Relaxed structures from a DFT study of an Al vacancy near the interface of pseudomorphic Al0.5Ga0.5N on GaN(0001)

They can include metastable forms and reference structures, such as a clean host or a free molecule. Learned potentials proposed many of the starting structures, and made any amorphous part.

A periodic cell (Al39Ga120N160, charge -1, net moment 2 μB), relaxed in r2SCAN:
319
Lattice="12.7344 0 0 0 11.0283 0 0 0 25.6158" pbc="T T T"
N 0 1.84 0.731
N 3.181 1.837 0.666
N 6.369 1.839 0.725
N 9.549 1.838 0.686
N 1.589 4.595 0.681
N 4.777 4.596 0.725
N 7.957 4.594 0.685
N 11.143 4.597 0.732
N 3.185 7.353 0.73
N 6.366 7.351 0.684
N 9.552 7.354 0.731
N 12.731 7.352 0.686
N 1.593 10.109 0.731
N 4.774 10.107 0.68
N 7.961 10.111 0.729
N 11.14 10.109 0.686
Ga 1.6 0.924 1.341
Ga 4.768 0.917 1.326
Ga 7.962 0.922 1.347
Ga 11.136 0.916 1.338
Ga 0.005 3.681 1.348
Ga 3.178 3.671 1.326
Ga 6.371 3.678 1.344
Ga 9.544 3.673 1.337
Ga 1.586 6.43 1.335
Ga 4.78 6.435 1.346
Ga 7.953 6.43 1.336
Ga 3.19 9.193 1.346
Ga 6.361 9.188 1.333
Ga 9.555 9.194 1.35
Ga 12.728 9.188 1.337
Ga 11.147 6.437 1.35
N 1.594 0.921 3.3
N 4.772 0.918 3.291
N 7.96 0.92 3.304
N 11.14 0.918 3.298
N 0.001 3.678 3.304
N 3.181 3.674 3.291
N 6.368 3.677 3.302
N 9.548 3.675 3.298
N 1.589 6.432 3.297
N 4.777 6.434 3.303
N 7.957 6.432 3.297
N 11.144 6.435 3.306
N 3.185 9.191 3.303
N 6.365 9.189 3.296
N 9.552 9.191 3.306
N 12.732 9.189 3.298
Ga 0 1.838 3.93
Ga 3.184 1.839 3.931
Ga 6.364 1.837 3.928
Ga 9.55 1.838 3.936
Ga 1.593 4.595 3.933
Ga 4.773 4.594 3.928
Ga 7.958 4.595 3.935
Ga 11.141 4.595 3.932
Ga 0.001 7.353 3.936
Ga 3.183 7.352 3.93
Ga 6.367 7.353 3.934
Ga 9.549 7.352 3.933
Ga 1.591 10.11 3.929
Ga 4.776 10.111 3.932
Ga 7.957 10.109 3.931
Ga 11.143 10.11 3.936
N -0.001 1.838 5.888
N 3.183 1.838 5.889
N 6.366 1.838 5.887
N 9.55 1.838 5.892
N 1.592 4.595 5.89
N 4.774 4.595 5.887
N 7.958 4.595 5.891
N 11.142 4.595 5.89
N 0 7.352 5.892
N 3.183 7.352 5.888
N 6.367 7.352 5.891
N 9.55 7.352 5.89
N 1.591 10.109 5.888
N 4.775 10.11 5.889
N 7.958 10.109 5.889
N 11.142 10.109 5.892
Ga 1.591 0.919 6.525
Ga 4.775 0.919 6.524
Ga 7.957 0.919 6.525
Ga 11.143 0.919 6.526
Ga -0.001 3.676 6.525
Ga 3.183 3.676 6.524
Ga 6.365 3.676 6.524
Ga 9.55 3.676 6.526
Ga 1.592 6.433 6.525
Ga 4.774 6.432 6.524
Ga 7.958 6.433 6.526
Ga 11.141 6.433 6.526
Ga 0 9.191 6.526
Ga 3.183 9.19 6.525
Ga 6.366 9.191 6.525
Ga 9.549 9.19 6.526
N 1.591 0.919 8.481
N 4.774 0.919 8.478
N 7.958 0.919 8.481
N 11.142 0.919 8.48
N -0.001 3.676 8.482
N 3.183 3.676 8.478
N 6.366 3.676 8.48
N 9.55 3.676 8.479
N 1.591 6.433 8.479
N 4.774 6.433 8.48
N 7.958 6.433 8.48
N 11.141 6.433 8.482
N -0.001 9.19 8.48
N 3.182 9.19 8.481
N 6.366 9.19 8.479
N 9.549 9.19 8.482
Ga -0.001 1.837 9.121
Ga 3.184 1.839 9.117
Ga 6.365 1.837 9.12
Ga 9.55 1.839 9.118
Ga 1.593 4.595 9.117
Ga 4.773 4.594 9.12
Ga 7.959 4.596 9.117
Ga 11.14 4.594 9.12
Ga 0.001 7.352 9.118
Ga 3.182 7.351 9.119
Ga 6.367 7.353 9.118
Ga 9.548 7.352 9.121
Ga 1.59 10.109 9.121
Ga 4.776 10.11 9.117
Ga 7.957 10.108 9.121
Ga 11.143 10.11 9.118
N 3.185 1.839 11.067
N 6.364 1.836 11.073
N 9.552 1.839 11.069
N 12.732 1.836 11.075
N 1.594 4.596 11.067
N 4.772 4.593 11.072
N 7.96 4.596 11.068
N 11.139 4.594 11.074
N 3.18 7.35 11.072
N 0.001 7.353 11.069
N 6.368 7.353 11.069
N 9.547 7.351 11.076
N 1.589 10.108 11.075
N 4.777 10.11 11.068
N 7.956 10.108 11.075
N 11.143 10.11 11.069
Ga 1.595 0.921 11.711
Ga 4.772 0.918 11.722
Ga 7.958 0.92 11.71
Ga 11.139 0.918 11.719
Ga 0.001 3.678 11.706
Ga 3.182 3.674 11.722
Ga 6.367 3.676 11.709
Ga 9.547 3.675 11.719
Ga 1.59 6.431 11.72
Ga 4.775 6.433 11.71
Ga 7.955 6.432 11.72
Ga 11.143 6.434 11.709
Ga 3.185 9.189 11.708
Ga 6.364 9.189 11.72
Ga 9.55 9.192 11.711
Ga 12.731 9.189 11.719
N 1.626 0.939 13.66
N 4.744 0.901 13.678
N 7.99 0.937 13.656
N 11.11 0.901 13.679
N 0.03 3.697 13.651
N 3.152 3.657 13.678
N 6.399 3.695 13.652
N 9.519 3.659 13.68
N 1.56 6.415 13.679
N 7.927 6.415 13.681
N 4.806 6.451 13.655
N 11.173 6.452 13.658
N 3.216 9.205 13.652
N 6.336 9.172 13.679
N 9.582 9.21 13.66
N 12.701 9.172 13.68
Ga 0.001 1.843 14.276
Al 3.191 1.842 14.282
Ga 6.366 1.84 14.29
Al 9.548 1.838 14.269
Al 1.593 4.594 14.274
Ga 4.776 4.594 14.291
Al 7.956 4.594 14.27
Ga 11.144 4.596 14.282
Al 0.001 7.351 14.271
Ga 3.186 7.35 14.287
Al 6.364 7.352 14.271
Ga 9.55 7.354 14.283
Ga 1.596 10.106 14.277
Al 4.774 10.11 14.274
Ga 7.957 10.112 14.287
Al 11.143 10.111 14.271
N 3.157 1.821 16.17
N 9.519 1.821 16.159
N 0.028 1.862 16.225
N 6.401 1.861 16.228
N 1.549 4.576 16.152
N 4.812 4.61 16.229
N 7.929 4.577 16.16
N 11.169 4.615 16.236
N 6.335 7.331 16.159
N 12.698 7.335 16.16
N 3.212 7.361 16.239
N 9.579 7.373 16.238
N 1.625 10.12 16.226
N 4.738 10.08 16.153
N 7.986 10.128 16.239
N 11.111 10.094 16.163
Al 1.611 0.929 16.775
Al 7.956 0.927 16.813
Ga 11.137 0.922 16.811
Al 0.009 3.685 16.804
Al 6.368 3.676 16.808
Ga 9.54 3.672 16.81
Ga 1.582 6.418 16.82
Al 4.782 6.425 16.814
Ga 7.947 6.428 16.811
Al 11.146 6.44 16.804
Al 3.195 9.189 16.806
Ga 6.349 9.187 16.821
Al 9.553 9.198 16.808
Ga 12.73 9.188 16.812
Ga 4.759 0.915 16.875
Ga 3.174 3.662 16.877
N 1.397 0.806 18.634
N 4.926 0.773 18.737
N 8.026 0.944 18.7
N 0.022 3.712 18.699
N 6.41 3.698 18.699
N 3.133 3.873 18.739
N 4.832 6.471 18.702
N 11.168 6.458 18.698
N 3.224 9.194 18.7
N 9.589 9.214 18.701
N 11.104 0.911 18.771
N 9.521 3.661 18.77
N 7.939 6.404 18.77
N 1.529 6.453 18.774
N 6.364 9.133 18.774
N 12.688 9.169 18.77
Ga 6.354 1.833 19.327
Al 9.546 1.842 19.338
Al 1.587 4.615 19.335
Ga 4.764 4.581 19.327
Al 7.95 4.585 19.336
Ga 11.144 4.608 19.337
Ga 3.196 7.337 19.328
Al 6.376 7.335 19.34
Ga 9.554 7.361 19.335
Al 12.714 7.359 19.339
Al 4.791 10.091 19.334
Ga 7.96 10.123 19.328
Al 11.138 10.117 19.334
Ga 12.724 1.881 19.356
Ga 1.618 10.074 19.353
N 9.518 1.823 21.235
N 1.539 4.59 21.238
N 7.927 4.574 21.233
N 6.341 7.326 21.238
N 12.688 7.335 21.236
N 4.746 10.066 21.238
N 11.105 10.094 21.232
N 0.019 1.864 21.31
N 6.412 1.86 21.303
N 4.818 4.621 21.304
N 11.17 4.617 21.305
N 3.214 7.366 21.302
N 9.581 7.373 21.303
N 1.62 10.113 21.309
N 7.992 10.13 21.301
N 3.146 1.816 21.466
Ga 4.796 0.897 21.822
Ga 3.175 3.704 21.822
Al 1.559 0.899 21.863
Al 7.965 0.924 21.863
Ga 11.125 0.917 21.869
Al 0.003 3.687 21.873
Al 6.37 3.677 21.863
Ga 9.54 3.673 21.867
Ga 1.579 6.436 21.864
Al 4.783 6.435 21.863
Ga 7.952 6.424 21.867
Al 11.142 6.437 21.87
Al 3.193 9.186 21.869
Ga 6.366 9.178 21.863
Al 9.552 9.195 21.864
Ga 12.717 9.182 21.869
N 1.613 0.932 23.769
N 4.75 0.893 23.82
N 7.998 0.939 23.764
N 11.105 0.899 23.832
N 0.032 3.699 23.77
N 3.147 3.667 23.82
N 6.405 3.698 23.765
N 9.516 3.656 23.832
N 1.554 6.418 23.83
N 7.927 6.412 23.831
N 4.812 6.457 23.765
N 11.176 6.454 23.768
N 3.219 9.209 23.768
N 6.338 9.168 23.83
N 9.587 9.211 23.765
N 12.696 9.17 23.831
Ga 0 1.843 24.393
Al 3.183 1.838 24.367
Ga 6.371 1.84 24.381
Al 9.546 1.837 24.4
Al 1.589 4.596 24.393
Ga 4.779 4.598 24.381
Al 7.955 4.593 24.399
Ga 11.145 4.599 24.393
Al 6.365 7.35 24.398
Ga 3.189 7.353 24.389
Ga 9.554 7.356 24.391
Al 12.73 7.351 24.401
Ga 1.596 10.106 24.392
Al 4.775 10.107 24.391
Ga 7.964 10.113 24.388
Al 11.138 10.108 24.401

A periodic cell (Al39Ga120N160, net moment 3 μB), relaxed in r2SCAN:
319
Lattice="12.7344 0 0 0 11.0283 0 0 0 25.6158" pbc="T T T"
N 0 1.839 0.732
N 3.18 1.837 0.671
N 6.368 1.839 0.73
N 9.548 1.837 0.687
N 1.588 4.594 0.685
N 4.776 4.596 0.73
N 7.957 4.594 0.687
N 11.142 4.596 0.733
N 3.184 7.352 0.733
N 6.365 7.351 0.687
N 9.551 7.354 0.732
N 12.731 7.351 0.687
N 1.592 10.109 0.731
N 4.773 10.107 0.684
N 7.96 10.11 0.732
N 11.139 10.108 0.686
Ga 1.598 0.923 1.349
Ga 4.767 0.917 1.335
Ga 11.136 0.916 1.343
Ga 3.177 3.67 1.336
Ga 9.544 3.673 1.343
Ga 1.585 6.43 1.342
Ga 7.953 6.43 1.343
Ga 6.361 9.187 1.341
Ga 12.727 9.187 1.342
Ga 7.963 0.922 1.354
Ga 0.004 3.679 1.353
Ga 6.371 3.679 1.353
Ga 4.78 6.436 1.354
Ga 11.146 6.437 1.355
Ga 3.188 9.193 1.353
Ga 9.555 9.193 1.355
N 1.593 0.92 3.304
N 4.772 0.918 3.296
N 7.96 0.92 3.308
N 11.139 0.918 3.3
N 0.001 3.677 3.307
N 3.18 3.674 3.296
N 6.368 3.677 3.307
N 9.548 3.675 3.301
N 1.589 6.432 3.3
N 4.776 6.434 3.307
N 7.956 6.432 3.301
N 11.143 6.434 3.308
N 3.184 9.191 3.307
N 6.364 9.189 3.3
N 9.551 9.191 3.308
N 12.731 9.189 3.3
Ga -0.001 1.837 3.934
Ga 3.184 1.839 3.937
Ga 6.364 1.837 3.934
Ga 9.55 1.838 3.939
Ga 1.592 4.595 3.938
Ga 4.773 4.594 3.934
Ga 7.958 4.596 3.939
Ga 11.141 4.595 3.936
Ga 0 7.353 3.939
Ga 3.182 7.352 3.935
Ga 6.367 7.353 3.939
Ga 9.549 7.352 3.936
Ga 1.59 10.11 3.934
Ga 4.775 10.111 3.937
Ga 7.957 10.109 3.936
Ga 11.142 10.11 3.939
N -0.001 1.838 5.892
N 3.183 1.838 5.893
N 6.366 1.838 5.891
N 9.55 1.838 5.895
N 1.591 4.595 5.894
N 4.774 4.595 5.891
N 7.958 4.595 5.895
N 11.142 4.595 5.893
N -0.001 7.353 5.895
N 3.182 7.352 5.892
N 6.367 7.353 5.894
N 9.55 7.352 5.893
N 1.591 10.11 5.892
N 4.775 10.11 5.893
N 7.958 10.109 5.893
N 11.142 10.109 5.895
Ga 1.591 0.919 6.527
Ga 4.775 0.919 6.527
Ga 7.957 0.919 6.527
Ga 11.142 0.919 6.527
Ga -0.001 3.676 6.527
Ga 3.183 3.676 6.527
Ga 6.365 3.676 6.527
Ga 9.55 3.676 6.527
Ga 1.591 6.433 6.527
Ga 4.774 6.433 6.526
Ga 7.958 6.434 6.527
Ga 11.141 6.433 6.527
Ga 0 9.191 6.527
Ga 3.182 9.19 6.526
Ga 6.366 9.191 6.527
Ga 9.549 9.19 6.527
N 1.591 0.919 8.485
N 4.774 0.919 8.482
N 7.958 0.919 8.484
N 11.142 0.919 8.483
N -0.001 3.676 8.485
N 3.183 3.676 8.482
N 6.366 3.676 8.484
N 9.55 3.676 8.482
N 1.591 6.433 8.482
N 4.774 6.433 8.484
N 7.958 6.434 8.483
N 11.141 6.434 8.485
N -0.001 9.191 8.483
N 3.182 9.19 8.484
N 6.366 9.191 8.482
N 9.55 9.19 8.485
Ga 3.184 1.839 9.116
Ga 6.365 1.837 9.118
Ga 9.551 1.839 9.116
Ga 12.733 1.837 9.118
Ga 1.592 4.596 9.116
Ga 4.773 4.595 9.118
Ga 7.96 4.596 9.115
Ga 11.14 4.595 9.118
Ga 0 7.353 9.116
Ga 3.182 7.351 9.117
Ga 6.367 7.353 9.116
Ga 9.549 7.352 9.119
Ga 1.59 10.109 9.119
Ga 4.776 10.11 9.116
Ga 7.957 10.109 9.118
Ga 11.143 10.11 9.116
N 3.185 1.839 11.071
N 6.364 1.837 11.076
N 9.552 1.84 11.07
N 12.732 1.837 11.077
N 1.594 4.597 11.071
N 4.772 4.594 11.076
N 7.961 4.597 11.07
N 11.139 4.595 11.076
N 0.001 7.354 11.071
N 3.18 7.35 11.075
N 6.369 7.354 11.07
N 9.548 7.352 11.077
N 1.589 10.108 11.077
N 4.777 10.111 11.071
N 7.956 10.108 11.076
N 11.144 10.111 11.071
Ga 1.593 0.92 11.704
Ga 4.773 0.918 11.714
Ga 7.96 0.92 11.703
Ga 11.139 0.918 11.714
Ga 0 3.678 11.701
Ga 3.181 3.675 11.714
Ga 6.369 3.678 11.701
Ga 9.548 3.675 11.714
Ga 1.589 6.433 11.714
Ga 4.776 6.435 11.703
Ga 7.957 6.433 11.715
Ga 11.143 6.435 11.705
Ga 3.185 9.19 11.702
Ga 6.365 9.189 11.714
Ga 9.551 9.192 11.706
Ga 12.731 9.189 11.714
N 1.624 0.938 13.659
N 4.745 0.901 13.681
N 7.992 0.937 13.655
N 11.111 0.901 13.679
N 0.03 3.696 13.652
N 3.153 3.659 13.681
N 6.401 3.696 13.652
N 9.52 3.659 13.68
N 1.56 6.417 13.68
N 7.928 6.416 13.681
N 4.807 6.453 13.655
N 11.174 6.453 13.658
N 3.216 9.206 13.653
N 6.337 9.172 13.68
N 9.582 9.21 13.659
N 12.702 9.172 13.68
Ga -0.001 1.842 14.269
Al 3.186 1.839 14.259
Ga 6.371 1.841 14.27
Al 9.552 1.839 14.263
Al 1.59 4.596 14.259
Ga 4.78 4.598 14.27
Al 7.96 4.596 14.262
Ga 11.144 4.597 14.275
Al 0 7.353 14.264
Ga 3.185 7.352 14.276
Al 6.368 7.353 14.263
Ga 9.552 7.355 14.276
Ga 1.594 10.107 14.27
Al 4.775 10.107 14.26
Ga 7.96 10.111 14.277
Al 11.143 10.111 14.265
N 3.156 1.821 16.164
N 9.519 1.821 16.157
N 0.029 1.861 16.224
N 6.401 1.861 16.224
N 1.554 4.575 16.151
N 4.812 4.612 16.224
N 7.929 4.579 16.157
N 11.171 4.615 16.234
N 6.335 7.333 16.158
N 12.7 7.334 16.159
N 3.212 7.365 16.236
N 9.58 7.373 16.235
N 1.625 10.122 16.225
N 4.739 10.085 16.151
N 7.987 10.129 16.236
N 11.111 10.093 16.161
Al 1.601 0.924 16.781
Ga 4.763 0.919 16.794
Al 7.963 0.925 16.799
Ga 11.138 0.918 16.806
Al 0.004 3.68 16.798
Ga 3.177 3.665 16.794
Al 6.374 3.68 16.794
Ga 9.543 3.672 16.803
Ga 1.581 6.425 16.805
Al 4.781 6.433 16.799
Ga 7.952 6.43 16.803
Al 11.146 6.438 16.799
Al 3.188 9.19 16.799
Ga 6.356 9.186 16.805
Al 9.555 9.196 16.801
Ga 12.729 9.188 16.806
N 1.427 0.824 18.641
N 4.966 0.771 18.697
N 8.01 0.942 18.694
N 0.022 3.701 18.696
N 6.413 3.703 18.692
N 3.151 3.916 18.697
N 4.821 6.466 18.695
N 11.171 6.453 18.695
N 3.216 9.197 18.697
N 9.585 9.213 18.696
N 11.097 0.905 18.766
N 9.518 3.659 18.765
N 1.543 6.43 18.766
N 7.933 6.412 18.764
N 6.349 9.154 18.765
N 12.691 9.162 18.766
Al 9.547 1.841 19.338
Ga 6.401 1.865 19.349
Ga 4.816 4.61 19.35
Al 7.962 4.596 19.336
Ga 11.139 4.604 19.338
Ga 3.188 7.343 19.336
Al 6.375 7.344 19.338
Ga 9.557 7.361 19.336
Al 12.715 7.353 19.338
Ga 7.966 10.117 19.334
Al 11.137 10.112 19.334
Ga 12.723 1.863 19.356
Al 1.542 4.614 19.355
Ga 1.605 10.085 19.355
Al 4.771 10.056 19.354
N 9.513 1.82 21.23
N 1.542 4.58 21.237
N 7.924 4.575 21.229
N 6.335 7.33 21.23
N 12.691 7.33 21.231
N 4.739 10.074 21.236
N 11.104 10.09 21.228
N 0.017 1.86 21.307
N 6.408 1.861 21.302
N 4.816 4.62 21.302
N 11.17 4.614 21.301
N 3.213 7.366 21.3
N 9.58 7.371 21.299
N 1.617 10.113 21.306
N 7.989 10.129 21.298
N 3.148 1.818 21.428
Ga 4.787 0.902 21.847
Ga 3.175 3.695 21.848
Al 1.564 0.903 21.86
Al 7.967 0.921 21.872
Ga 11.124 0.913 21.872
Al 6.374 3.68 21.877
Ga 9.54 3.672 21.872
Al 12.732 3.679 21.88
Ga 1.577 6.434 21.873
Al 4.782 6.44 21.872
Ga 7.952 6.427 21.871
Al 11.142 6.435 21.872
Al 3.185 9.188 21.878
Ga 6.364 9.18 21.872
Al 9.553 9.193 21.869
Ga 12.716 9.18 21.872
N 1.615 0.933 23.765
N 4.748 0.894 23.824
N 7.996 0.939 23.766
N 11.104 0.898 23.83
N 0.032 3.698 23.771
N 3.148 3.666 23.825
N 6.404 3.698 23.768
N 9.515 3.656 23.83
N 1.554 6.416 23.83
N 7.924 6.412 23.829
N 4.811 6.456 23.766
N 11.175 6.453 23.766
N 3.218 9.209 23.769
N 6.334 9.168 23.829
N 9.585 9.211 23.764
N 12.695 9.168 23.83
Ga -0.001 1.841 24.398
Al 3.179 1.836 24.38
Ga 6.373 1.84 24.395
Al 9.546 1.837 24.406
Al 1.586 4.596 24.403
Ga 4.78 4.599 24.395
Al 7.956 4.594 24.406
Ga 11.144 4.599 24.399
Al 6.365 7.35 24.405
Ga 3.187 7.353 24.398
Ga 9.554 7.356 24.397
Al 12.728 7.35 24.406
Ga 1.593 10.108 24.397
Al 4.773 10.105 24.402
Ga 7.964 10.112 24.396
Al 11.136 10.107 24.405

A periodic cell (Al39Ga120N160, charge +1, net moment 4 μB), relaxed in r2SCAN:
319
Lattice="12.7344 0 0 0 11.0283 0 0 0 25.6158" pbc="T T T"
N 0 1.839 0.736
N 3.181 1.837 0.68
N 6.368 1.839 0.734
N 9.548 1.837 0.688
N 1.589 4.594 0.689
N 4.776 4.596 0.734
N 7.957 4.594 0.688
N 11.142 4.596 0.734
N 3.184 7.352 0.735
N 6.364 7.351 0.688
N 9.551 7.354 0.732
N 12.731 7.351 0.689
N 1.592 10.109 0.736
N 4.773 10.108 0.688
N 7.96 10.11 0.733
N 11.139 10.108 0.688
Ga 4.768 0.916 1.347
Ga 3.177 3.672 1.347
Ga 9.544 3.673 1.349
Ga 7.953 6.43 1.348
Ga 6.362 9.187 1.349
Ga 1.597 0.923 1.359
Ga 7.964 0.921 1.361
Ga 11.134 0.915 1.35
Ga 0.003 3.68 1.362
Ga 6.373 3.68 1.361
Ga 1.585 6.431 1.35
Ga 4.78 6.437 1.362
Ga 11.146 6.437 1.361
Ga 3.188 9.193 1.362
Ga 9.555 9.193 1.36
Ga 12.726 9.186 1.35
N 1.593 0.92 3.308
N 4.772 0.918 3.301
N 7.959 0.92 3.31
N 11.139 0.918 3.303
N 0.001 3.677 3.31
N 3.18 3.674 3.301
N 6.367 3.677 3.31
N 9.548 3.675 3.303
N 1.589 6.432 3.303
N 4.776 6.434 3.311
N 7.956 6.432 3.302
N 11.143 6.434 3.31
N 3.184 9.191 3.31
N 6.364 9.189 3.302
N 9.551 9.191 3.31
N 12.731 9.189 3.303
Ga 3.183 1.838 3.944
Ga 6.365 1.837 3.94
Ga 9.55 1.839 3.944
Ga 12.733 1.837 3.94
Ga 1.592 4.595 3.944
Ga 4.773 4.594 3.94
Ga 7.959 4.596 3.943
Ga 11.14 4.595 3.94
Ga -0.001 7.353 3.944
Ga 3.182 7.352 3.941
Ga 6.367 7.353 3.943
Ga 9.549 7.352 3.94
Ga 1.59 10.109 3.94
Ga 4.775 10.11 3.943
Ga 7.957 10.109 3.94
Ga 11.142 10.11 3.944
N -0.001 1.838 5.895
N 3.183 1.838 5.897
N 6.365 1.838 5.895
N 9.55 1.838 5.897
N 1.591 4.595 5.897
N 4.774 4.595 5.895
N 7.958 4.595 5.897
N 11.141 4.595 5.895
N -0.001 7.352 5.897
N 3.182 7.352 5.896
N 6.366 7.352 5.897
N 9.549 7.352 5.895
N 1.591 10.109 5.895
N 4.774 10.11 5.897
N 7.957 10.109 5.895
N 11.142 10.109 5.897
Ga 1.59 0.919 6.53
Ga 4.774 0.919 6.53
Ga 7.957 0.919 6.529
Ga 11.142 0.919 6.529
Ga 3.183 3.676 6.53
Ga 6.365 3.676 6.529
Ga 9.55 3.676 6.528
Ga 12.733 3.676 6.529
Ga 1.591 6.433 6.529
Ga 4.774 6.433 6.529
Ga 7.958 6.433 6.529
Ga 11.141 6.433 6.529
Ga -0.001 9.191 6.529
Ga 3.182 9.19 6.529
Ga 6.366 9.19 6.529
Ga 9.549 9.19 6.529
N 1.591 0.919 8.488
N 4.774 0.919 8.486
N 7.957 0.919 8.487
N 11.142 0.919 8.485
N 3.183 3.676 8.486
N 6.365 3.676 8.487
N 9.55 3.676 8.483
N 12.733 3.676 8.488
N 1.59 6.433 8.484
N 4.774 6.433 8.486
N 7.958 6.433 8.484
N 11.141 6.433 8.486
N -0.001 9.19 8.485
N 3.182 9.19 8.488
N 6.366 9.19 8.485
N 9.549 9.19 8.486
Ga 3.183 1.838 9.116
Ga 6.365 1.837 9.117
Ga 9.55 1.839 9.114
Ga 12.732 1.837 9.118
Ga 1.592 4.596 9.115
Ga 4.773 4.594 9.117
Ga 7.959 4.596 9.114
Ga 11.14 4.595 9.116
Ga -0.001 7.352 9.114
Ga 3.181 7.351 9.116
Ga 6.367 7.353 9.114
Ga 9.548 7.352 9.117
Ga 1.589 10.109 9.118
Ga 4.776 10.11 9.115
Ga 7.957 10.108 9.117
Ga 11.142 10.11 9.114
N 3.185 1.839 11.076
N 6.364 1.836 11.079
N 9.552 1.84 11.07
N 12.731 1.836 11.079
N 1.593 4.596 11.073
N 4.771 4.594 11.079
N 7.961 4.597 11.07
N 11.138 4.594 11.076
N 0 7.353 11.071
N 3.18 7.35 11.075
N 6.369 7.353 11.071
N 9.547 7.351 11.077
N 1.588 10.108 11.08
N 4.777 10.111 11.073
N 7.956 10.107 11.076
N 11.143 10.11 11.071
Ga 1.592 0.92 11.701
Ga 4.773 0.918 11.71
Ga 7.961 0.919 11.697
Ga 11.137 0.917 11.707
Ga 3.18 3.675 11.71
Ga 6.37 3.678 11.695
Ga 9.548 3.675 11.709
Ga 12.733 3.678 11.695
Ga 1.588 6.434 11.708
Ga 4.776 6.436 11.697
Ga 7.957 6.432 11.71
Ga 11.142 6.434 11.7
Ga 3.184 9.189 11.695
Ga 6.366 9.188 11.708
Ga 9.551 9.191 11.7
Ga 12.729 9.188 11.707
N 1.623 0.938 13.665
N 4.744 0.901 13.686
N 7.992 0.936 13.654
N 11.108 0.9 13.677
N 0.028 3.697 13.651
N 3.152 3.658 13.686
N 6.402 3.696 13.651
N 9.519 3.658 13.679
N 1.559 6.417 13.678
N 7.928 6.416 13.679
N 4.807 6.454 13.654
N 11.172 6.452 13.656
N 3.215 9.205 13.652
N 6.338 9.171 13.678
N 9.581 9.209 13.657
N 12.699 9.171 13.677
Al 3.185 1.839 14.249
Al 1.586 4.599 14.248
Al 4.776 10.103 14.248
Ga 6.375 1.843 14.257
Al 9.55 1.839 14.254
Ga 12.726 1.843 14.254
Ga 4.783 4.6 14.257
Al 7.962 4.597 14.255
Ga 11.141 4.598 14.267
Ga 3.184 7.351 14.267
Al 6.369 7.352 14.254
Ga 9.551 7.354 14.268
Al 12.731 7.352 14.254
Ga 1.591 10.1 14.254
Ga 7.96 10.11 14.267
Al 11.141 10.11 14.256
N 1.55 4.578 16.146
N 4.741 10.081 16.146
N 3.153 1.821 16.179
N 9.518 1.821 16.153
N 0.023 1.862 16.216
N 6.403 1.861 16.219
N 4.814 4.615 16.22
N 7.929 4.578 16.155
N 11.17 4.614 16.232
N 6.336 7.332 16.153
N 12.698 7.333 16.154
N 3.212 7.365 16.233
N 9.58 7.372 16.231
N 1.622 10.117 16.217
N 7.987 10.128 16.232
N 11.11 10.093 16.157
Al 1.585 0.915 16.733
Ga 4.776 0.911 16.754
Al 7.966 0.922 16.787
Ga 11.132 0.917 16.791
Al 0 3.681 16.787
Ga 3.177 3.681 16.754
Al 6.376 3.681 16.784
Ga 9.543 3.672 16.794
Ga 1.578 6.431 16.791
Al 4.783 6.438 16.787
Ga 7.954 6.43 16.794
Al 11.143 6.437 16.791
Al 3.187 9.189 16.787
Ga 6.362 9.182 16.791
Al 9.554 9.194 16.793
Ga 12.723 9.184 16.791
N 1.372 0.792 18.611
N 5.016 0.744 18.673
N 8.012 0.938 18.686
N 0.025 3.7 18.691
N 6.412 3.702 18.688
N 3.152 3.973 18.673
N 4.821 6.471 18.688
N 11.171 6.452 18.69
N 3.217 9.203 18.691
N 9.586 9.211 18.69
N 11.096 0.902 18.758
N 9.518 3.657 18.76
N 1.544 6.438 18.758
N 7.934 6.411 18.759
N 6.354 9.152 18.757
N 12.688 9.163 18.758
Al 9.548 1.842 19.335
Al 7.968 4.599 19.333
Ga 11.133 4.607 19.336
Ga 3.188 7.344 19.335
Al 6.383 7.343 19.335
Ga 9.557 7.36 19.333
Al 12.709 7.353 19.334
Ga 7.973 10.113 19.332
Al 11.133 10.109 19.331
Ga 6.431 1.874 19.354
Ga 12.691 1.873 19.36
Al 1.52 4.639 19.357
Ga 4.84 4.631 19.354
Al 4.782 10.025 19.356
Ga 1.597 10.053 19.359
N 9.513 1.82 21.225
N 1.544 4.579 21.233
N 7.923 4.574 21.225
N 6.335 7.33 21.226
N 12.693 7.33 21.226
N 4.738 10.076 21.233
N 11.104 10.09 21.224
N 0.019 1.859 21.304
N 6.407 1.861 21.3
N 4.816 4.62 21.3
N 11.171 4.613 21.296
N 3.213 7.369 21.296
N 9.581 7.371 21.295
N 1.618 10.115 21.303
N 7.99 10.129 21.294
N 3.149 1.818 21.485
Al 1.542 0.891 21.888
Ga 4.809 0.89 21.872
Al 7.972 0.919 21.876
Ga 11.118 0.909 21.878
Ga 3.175 3.72 21.872
Al 6.378 3.683 21.884
Ga 9.54 3.672 21.875
Al 12.729 3.681 21.886
Ga 1.576 6.44 21.879
Al 4.784 6.446 21.877
Ga 7.954 6.427 21.873
Al 11.141 6.435 21.874
Al 3.185 9.187 21.885
Ga 6.37 9.177 21.877
Al 9.553 9.191 21.87
Ga 12.709 9.176 21.878
N 1.616 0.934 23.775
N 4.748 0.895 23.832
N 7.995 0.94 23.765
N 11.104 0.899 23.829
N 0.032 3.697 23.771
N 3.148 3.665 23.832
N 6.403 3.698 23.769
N 9.515 3.656 23.828
N 1.554 6.415 23.829
N 7.924 6.413 23.827
N 4.811 6.456 23.765
N 11.176 6.454 23.764
N 3.218 9.209 23.77
N 6.334 9.169 23.828
N 9.585 9.211 23.762
N 12.696 9.169 23.829
Al 3.179 1.836 24.4
Ga 6.379 1.843 24.407
Al 9.546 1.837 24.412
Ga 12.728 1.845 24.41
Al 1.581 4.598 24.414
Ga 4.786 4.603 24.407
Al 7.958 4.595 24.412
Ga 11.142 4.601 24.405
Al 6.366 7.349 24.411
Al 12.726 7.349 24.412
Ga 3.188 7.352 24.407
Ga 9.554 7.356 24.401
Ga 1.594 10.101 24.41
Al 4.773 10.1 24.413
Ga 7.965 10.112 24.403
Al 11.136 10.107 24.411
